chlorinated monoclinic HfO2(-111), with 9.2 Cl per nm², reaction Hf(dmae)2* + Cl* + Hdmae(g) → Hf(dmae)3* + HCl(g) (dmae = 2-dimethylaminoethoxide) at a top Hf atom (originally bonded to 4 O and 3 Cl), 1.31 nm² cell | r2SCAN+rVV10 (remark: not checked against measurements; includes the strain of a crowded layer; may include a rearrangement of the surface) | reaction energy of the ligand's uptake: 0.01 eV
bixbyite In2O3 in Ia-3, interstitial F, net spin 1 μB at charge 0 and 0 μB at charge -1 | DD-r2SCAN + one-dimensional multiphonon theory with HSE06 coupling (remark: one vibration describes it poorly; the host also self-traps holes; from an extrapolated curve; near or past the s-wave limit, so it only shows fast capture; such values missed their lab check badly, and real capture can be far faster) | direct multiphonon capture cross-section at 300 K (hole capture at charge -1): 2.5e-13 cm²
iridium monosilicide in Pnma, #62, P interstitial migration, P on the Si site with that atom kicked out in the ground state, along the fastest diffusion direction, [010], PH3 and H2 at 1 bar each, assuming a dilute solution and no compound formation | RPBE + harmonic transition-state theory on rescaled r2SCAN geometries and vibrations (remark: not checked against measurements; the lowest interstitial has a host atom off its site, which may take a high barrier to reach; in the undisturbed crystal it would dissolve less, bind to vacancies more strongly and perhaps move faster; one saddle of the network is mostly a move of host atoms, with an assumed prefactor; one hop wasn't confirmed by a DFT saddle, so a barrier may be higher) | log10 of the permeability in atoms/(m s) (100 °C): -19.7 | log10 of the permeability in atoms/(m s) (400 °C): -0.8 | log10 of the permeability in atoms/(m s) (800 °C): 8.0
baddeleyite (zirconium(IV) oxide), Zr-site Pd, μ_tot(q = 0) = 0 μB, μ_tot(q = -1) = 1 μB | HSE06 hybrid DFT (remark: the host also self-traps holes; such barriers missed their lab check, and real ones can be far lower) | classical capture barrier from the configuration-coordinate curves (hole capture at charge -1): 0.30 eV | Marcus capture barrier (hole capture at charge -1): 0.23 eV
alpha-quartz SiO2 in P3221, Al on Si's site next to S on O's site, charge +2, spin 1/2, about C1 symmetry, nucleus: O with 1 Si at 1.61 Å and 1 Al at 1.68 Å, 2.82 Å from the atom with the most spin | HSE06 hybrid DFT | isotropic ¹⁷O hyperfine coupling a: -13.4 MHz | axial ¹⁷O hyperfine coupling b (A∥ = a + 2b): -5.25 MHz | quadrupole coupling eQVzz/h of ¹⁷O: -4.15 MHz | field-gradient asymmetry η: 0.29 | net spin on the atom (in its Voronoi cell): 0.034 electrons | net s spin on the atom (in its PAW sphere): 0.002 electrons
amorphous oxide of Ga and Zn in the atomic ratio 1:2, O atom (neighbours Ga at 1.84 Å (which has 4 O), Zn at 1.89 Å (4 O), Zn at 1.92 Å (4 O); H at 2.26 Å; 2.26 Å from the defect) at interstitial H (charge -1; as H on metal; nearest metals Ga at 1.5 Å, Ga at 2.6 Å, Zn at 2.9 Å, Zn at 3.0 Å and Ga at 3.1 Å) | LAK ΔSCF on r2SCAN geometries (remark: not checked against measurements; a learned potential made the glass; usually not the lowest form at this charge; includes a lasting rearrangement of the glass; without the cell's charged background, about 0.2 eV higher per unit of positive charge) | core-level O 1s binding-energy shift (relative to its element's mean in the defect-free film): -0.45 eV
Pca2₁ Hf0.75Zr0.25O2 with 6.25% Ca on cation sites, compensated by vacancies on 3.12% of O sites, mechanically free, single Hf23Zr7Ca2O62 SQS, monodomain, long axis as 1, polarization as 3, sign of P taken from the fluorite reference | r2SCAN meta-GGA (remark: not checked against measurements) | elastic constant C44: 86 GPa | elastic constant C55: 76 GPa | elastic constant C66: 108 GPa
clean W(110) surface after uptake of 14.2 N atoms/nm², reaction 1/2 N2(g) → N(surface), 0.85 nm^2 surface supercell | r2SCAN+rVV10 (remark: this method missed its lab check; a rebuilt layer, which a real surface needn't reach) | mean reaction energy (from zero up to this coverage): -1.51 eV | mean reaction energy (from 10.6 per nm² up to this coverage): -0.85 eV
gas-phase protolysis MoHCp(CO)3 + HCOOH → MoH(HCOO)(CO)3 + CpH | transition-state theory with Eckart tunneling on PW6B95-D3(BJ)//ωB97X-D3(BJ) (remark: the same calculation in ωB97M-V missed its lab check on rates) | log10 of the rate constant in cm³ molecule⁻¹ s⁻¹ (100 °C, high-pressure limit): -39.0 | log10 of the rate constant in cm³ molecule⁻¹ s⁻¹ (200 °C, high-pressure limit): -34.0 | log10 of the rate constant in cm³ molecule⁻¹ s⁻¹ (300 °C, high-pressure limit): -30.6 | log10 of the rate constant in cm³ molecule⁻¹ s⁻¹ (400 °C, high-pressure limit): -28.2
gaseous Zr(MeCp)2, name: bis(methylcyclopentadienyl)zirconium | G0W0@ωB97X-D3(BJ)//ωB97X-D3(BJ) (remark: not checked against measurements) | binding energy of occupied level 1 (counted from the highest, with levels of like energy grouped): 5.1 eV | binding energy of occupied level 2 (counted from the highest, with levels of like energy grouped): 5.1 eV | binding energy of occupied level 3 (counted from the highest, with levels of like energy grouped): 8.1 eV | binding energy of occupied level 4 (counted from the highest, with levels of like energy grouped): 8.3 eV | binding energy of occupied level 5 (counted from the highest, with levels of like energy grouped): 8.6 eV | binding energy of occupied level 6 (counted from the highest, with levels of like energy grouped): 8.8 eV
gallium monophosphide, Ga-site vanadium, μ_tot(q = 0) = 2 μB, μ_tot(q = -1) = 3 μB | HISS + one-dimensional multiphonon theory with HSE06 coupling (remark: from an extrapolated curve; other routes probably dominate; such values missed their lab check badly, and real capture can be far faster) | direct multiphonon capture cross-section at 300 K (electron capture at charge 0): 4.4e-22 cm²
bixbyite yttrium sesquioxide, Y-site Bi, charge -1, spin 1/2, on the Y site with 6 O at a mean 2.28 Å, about C3 symmetry, nucleus: O with 3 Y at 2.19 to 2.28 Å, 2.61 Å from the atom with the most spin, mean of 3 alike | HSE06 hybrid DFT (remark: this charge is never the stable one) | principal ¹⁷O hyperfine value (smallest in size): -25.8 MHz | principal ¹⁷O hyperfine value (middle in size): -25.8 MHz | principal ¹⁷O hyperfine value (largest in size): -42.1 MHz | core-polarization part of the isotropic ¹⁷O hyperfine coupling: 3.94 MHz
an antiparallel bilayer of boron phosphide in Ab Cb stacking, sites lettered from the bottom, anions in capitals | DFT-LDA (remark: not checked against measurements) | energy relative to Ab Ba stacking: -49.96 meV per unit cell | interlayer spacing between the facing atomic planes: 3.519 Å | interlayer shear mode of rigid layers: 33.3 cm-1 | interlayer breathing mode of rigid layers: 70.9 cm-1
adsorbate-free anatase TiO2(101), reaction Si2Cl6 → SiCl3* + SiCl3* (dissociative adsorption; SiCl3 = trichlorosilyl), slab area 1.16 nm² per cell | r2SCAN+rVV10 | length of the new Si-O bond in the product: 1.61 Å | length of the new Si-Ti bond in the product: 2.68 Å
Hf2Si2O5N2 in the amorphous state, reaction Hf-O + HCl → Hf-Cl + H-O of one molecule with one Hf-O bond, lowest of all such bonds tested | r2SCAN on r2SCAN+rVV10 geometries (remark: the same calculation in r2SCAN+rVV10 missed its lab check on reaction energies; a learned potential made the glass; the search is unsure in glasses with a metal; the attacked bond doesn't fully break) | reaction energy (from the free gas and the empty glass, negative if favourable): -1.51 eV
cubic boron monoarsenide in F-43m, #216, pair made of an As antisite on the B site and B-site Si, charge state -1 | r2SCAN meta-GGA (remark: such values missed their lab check; one k-point can split like atoms by about 0.3 eV) | initial-state As 3d binding-energy shift from the perfect crystal (one atom 1.3 Å from the defect's centre): -0.91 eV | initial-state As 3d binding-energy shift from the perfect crystal (one atom 2.0 Å from the defect's centre): -1.16 eV | initial-state As 3d binding-energy shift from the perfect crystal (mean over 2 atoms 2.7 Å from the defect's centre): -0.23 eV | initial-state As 3d binding-energy shift from the perfect crystal (one atom 3.0 Å from the defect's centre, the lower in value of 2 sorts there): -0.34 eV | initial-state As 3d binding-energy shift from the perfect crystal (one atom 3.0 Å from the defect's centre, the higher in value of 2 sorts there): -0.24 eV | initial-state As 3d binding-energy shift from the perfect crystal (one atom 3.5 Å from the defect's centre): -0.62 eV
amorphous In-Ga-Zn oxide (In:Ga:Zn = 2:3:1), In atom (bonded to 5 O; to 4 O without the defect; 3.87 Å from the defect) at an O vacancy (charge +2; the missing O was bonded to 1 In and 2 Ga; nearest metals Ga at 1.9 Å, Ga at 2.3 Å, In at 2.5 Å, In at 3.0 Å and Ga at 3.2 Å) | r2SCAN meta-GGA (remark: such values missed their lab check, which had only other elements; a learned potential made the glass) | quadrupole coupling C_Q of ¹¹⁵In: -185 MHz | field-gradient asymmetry η: 0.36
bilayer of WSiGeN4 (N-Si-N-W-N-Ge-N from the bottom) on MoSi2N4 in AbBcBbA CbBaBbC stacking, stacking listed bottom to top, anions in uppercase, layers strained to a common in-plane lattice constant | rev-vdW-DF2 (remark: not checked against measurements) | energy relative to AbBcBbA BaAcAaB stacking: 43.00 meV per unit cell | interlayer spacing between the facing atomic planes: 3.130 Å | electrostatic potential step (vacuum above minus below): -548.6 mV | interlayer shear mode of rigid layers: 8.0 cm-1 | interlayer breathing mode of rigid layers: 27.1 cm-1
Zr substituting for one Ru atom at a depth of 0.7 Å in Ru(10-10) | r2SCAN+rVV10 on rescaled rev-vdW-DF2 geometries (remark: the same calculation in rev-vdW-DF2 missed its lab check on pure metals) | substitution energy (Zr taken from solid Zr, Ru returned to solid Ru): -1.49 eV | segregation energy (from the like site 4.6 Å deep, negative if this site is favored): -1.06 eV
IrO(EtCp) adsorbed on Ir(100) | optB88-vdW//rev-vdW-DF2 (remark: the same calculation in rev-vdW-DF2 missed its lab check; an adsorbate's ring lies on the surface, and has nearly left its metal) | formation energy (against Ir(s), CH4(g), H2O(g) and H2(g)): 5.45 eV
amorphous InGaZnO_x (In/Ga/Zn molar ratio 3/2/1), In atom (with a share of the trapped electrons; neighbours O at 2.15, 2.17, 2.29 and 2.44 Å; nearest metal Zn at 2.75 Å; 3.81 Å from the defect) at interstitial H (charge -1; as a hydroxyl; nearest metals Zn at 2.4 Å, Ga at 2.4 Å, Ga at 2.5 Å, Ga at 2.7 Å and In at 2.9 Å) | r2SCAN meta-GGA (remark: a learned potential made the glass; metals trap two of the electrons, and in HSE06 such forms are almost never as stable as charge +1; includes a lasting rearrangement of the glass) | gain of s electrons in the atom's sphere (relative to the same atom without the defect): 0.12
the aqueous cleavage of the Ge-Ge bond of Ge(GeH3)(OH)2-GeH3 (a cluster model of germanium) by F⁻, 2 further explicit waters, etchant at 1 mol/L, associative path | ωB97M-V/SMD//B3LYP-D4 (remark: this method missed its lab check) | electronic energy of the product complex relative to the separated reactants: -47.3 kJ/mol
otherwise H-covered Ge(001)-2×1, reaction CH2CH(CH3)2* → H* + CH2C(CH3)2(g) (β-hydride elimination; the group's β H atom goes to the Ge atom that bore the alkyl) at the two atoms of one dimer (Ge-CH2CH(CH3)2 and Ge-H), 2.56 nm² cell | HSE06-D3(BJ)//r2SCAN+rVV10 with a CCSD(T) cluster correction (remark: not checked against measurements) | reaction energy (to the separated products): 1.46 eV | reaction energy (to the adsorbed products, before desorption): 1.13 eV | desorption energy of the gaseous product: 0.33 eV
amorphous In-Ga-Zn oxide (In:Ga:Zn = 1:3:6), O atom (bonded to 1 Ga and 3 Zn; 3.29 Å from the defect) at an O vacancy holding one H (charge -1; as H on metal; the missing O was bonded to 1 Ga and 3 Zn; nearest metals Zn at 1.9 Å, Zn at 2.0 Å, Ga at 2.1 Å, Zn at 2.7 Å and Ga at 2.8 Å) | r2SCAN meta-GGA (remark: such values missed their lab check; a learned potential made the glass; metals trap two of the electrons, and in HSE06 such forms are almost never as stable as charge +1) | quadrupole coupling C_Q of ¹⁷O: 2.38 MHz | field-gradient asymmetry η: 0.80